{"compound": "MgZn3Se4", "space_group": "P-43m", "system": "Zn-site P, chemically ordered alloy", "method": "G0W0@r2SCAN + r2SCAN relaxation energies", "remark": "the host's gap may be too narrow; not converged with the cell's size; not checked against measurements", "(+/0) defect level above the top of the valence band [eV]": 1.94, "(0/-) defect level above the top of the valence band [eV]": 2.33}
{"compound": "α-TeO2", "space_group": "P4_12_12", "system": "Te-site Rh", "method": "r2SCAN with HSE06 band edges", "remark": "less sure for a partly filled d or f shell; the host's gap may be too narrow", "(-/2-) defect level above the top of the valence band [eV]": 2.52, "(-/2-) defect level below the bottom of the conduction band [eV]": 1.64, "(2-/3-) defect level above the top of the valence band [eV]": 2.87, "(2-/3-) defect level below the bottom of the conduction band [eV]": 1.29}
{"compound": "Si-I", "system": "Ga–Te defect pair (Ga_Si–Te_Si), lowest-energy configuration for each charge state", "method": "DFT-HSE06", "(+/0) defect level above the top of the valence band [eV]": 1.08, "d(E_T − E_V)/dp, +1/0 level [meV/GPa]": -11, "d[E_C − ε(+1/0)]/dP [meV/GPa]": -7}
{"compound": "sinoite (Si2N2O)", "system": "Si-site Mn, N↑ − N↓ equivalent to 4 μB at q = -1 and 5 μB at q = -2", "method": "HISS", "remark": "this method missed its lab check", "(-/2-) defect level above the top of the valence band [eV]": 4.11, "(-/2-) defect level below the bottom of the conduction band [eV]": 3.32}
{"compound": "zinc-blende CdTe", "space_group": "F-43m", "system": "Cd-site Pd", "method": "DD-RSH-CAM", "remark": "spin-orbit coupling matters here, and is left out; less sure for a partly filled d or f shell", "(+/0) defect level above the top of the valence band [eV]": 0.20, "(+/0) defect level below the bottom of the conduction band [eV]": 1.76, "(0/-) defect level above the top of the valence band [eV]": 0.84, "(0/-) defect level below the bottom of the conduction band [eV]": 1.12}
{"compound": "bixbyite In2O3", "system": "Ga–vacancy defect pair (Ga_In–V_In), at In sites with 6 O neighbors (average 2.19 Å) and 6 O neighbors (average 2.19 Å), spin moment 2 μB in the +1 charge state and 1 μB in the 0 charge state", "method": "DFT-HSE06", "remark": "the same atoms are lower as another defect", "(+/0) defect level above the top of the valence band [eV]": 0.83, "(+/0) defect level below the bottom of the conduction band [eV]": 1.78}
{"compound": "atomic Ti incorporated interstitially in silicon-rich a-SiN:H ([H] = 13 at.%)", "system": "energetically preferred site of each cell, arithmetic mean over cells", "method": "DD-PBE0 on r2SCAN geometries", "remark": "not checked against measurements; the glass is a bond-switching model", "(2+/+) defect level above the top of the valence band [eV]": 1.10, "(+/0) defect level above the top of the valence band [eV]": 1.81}
{"compound": "monoclinic HfO2", "space_group": "P21/c", "system": "Ag on Hf's site", "method": "DFT-HSE06", "remark": "less sure for a partly filled d or f shell; the host's gap may be too narrow", "(+/-) defect level above the top of the valence band [eV]": 1.29, "(+/-) defect level below the bottom of the conduction band [eV]": 4.43}
{"compound": "Al2SbAs", "space_group": "P-4m2", "system": "Sb-site B, chemically ordered alloy", "method": "DFT-HSE06", "remark": "not converged with the cell's size; spin-orbit coupling matters here, and is left out; may be too deep", "(0/-) defect level above the top of the valence band [eV]": 0.00, "(0/-) defect level below the bottom of the conduction band [eV]": 1.34, "(-/2-) defect level above the top of the valence band [eV]": 0.52, "(-/2-) defect level below the bottom of the conduction band [eV]": 0.82}
{"compound": "amorphous Sc2O3 with one added Ir atom", "system": "energetically preferred site of each cell, arithmetic mean over cells", "method": "PBEsol on r2SCAN geometries", "remark": "not checked against measurements; a learned potential made the glass", "(3+/+) defect level above the top of the valence band [eV]": 1.47, "(+/-) defect level above the top of the valence band [eV]": 2.49}
{"compound": "alpha-Al2O3", "space_group": "R-3c", "system": "N on O's site, net spin 1 μB at charge +4 and 0 μB at charge +3", "method": "DFT-HSE06", "remark": "it has rearranged away from the named sites; the same atoms are lower as another defect; an unsure charge correction", "(4+/3+) defect level above the top of the valence band [eV]": 0.21, "(4+/3+) defect level below the bottom of the conduction band [eV]": 7.90}
{"compound": "cubic Sc2O3", "space_group": "Ia-3", "system": "Mg on Sc's site, on the Sc site with 6 O neighbours at a mean 2.12 Å, net spin 1 μB at charge 0 and 0 μB at charge -1, in a metastable form at charge 0", "method": "HISS", "remark": "the same atoms are lower as another defect; the host itself traps this carrier about as well; this method missed its lab check", "(0/-) defect level above the top of the valence band [eV]": 1.12, "(0/-) defect level below the bottom of the conduction band [eV]": 5.53}
{"compound": "zircon (ZrSiO4)", "system": "Zr-site Re", "method": "G0W0@r2SCAN + r2SCAN relaxation energies", "remark": "spin-orbit coupling matters here, and is left out; less sure for a partly filled d or f shell; a charge may not be stable; the carriers may be the host's own; the host's gap may be too narrow; not converged with the cell's size; not checked against measurements", "(2-/3-) defect level above the top of the valence band [eV]": 6.80}
{"compound": "α-quartz SiO2", "space_group": "P3221", "system": "Al on Si's site next to Mg on Si's site, in its lowest form at each charge", "method": "DFT-r2SCAN", "remark": "the pair may not be bound; its two charges lie on unlike sites or axes; not checked against measurements", "(-/2-) defect level above the top of the valence band [eV]": 2.30}
{"compound": "InGaZnO4", "space_group": "P2/m", "system": "W on In's site next to a vacancy of Ga, with its cations ordered, on the In site with 6 O neighbours at a mean 2.19 Å, net spin 1 μB at charge +1 and 0 μB at charge 0, in a metastable form at charge +1", "method": "DD-r2SCAN", "remark": "the same atoms are lower as another defect", "(+/0) defect level above the top of the valence band [eV]": 1.55, "(+/0) defect level below the bottom of the conduction band [eV]": 2.53}
{"compound": "C", "space_group": "Fd-3m", "system": "Pd on C's site, net spin 2 μB at charge 0 and 3 μB at charge -1", "method": "DFT-r2SCAN", "remark": "the spin is unsure; this method missed its lab check", "(0/-) defect level above the top of the valence band [eV]": 3.00, "(0/-) defect level below the bottom of the conduction band [eV]": 1.36}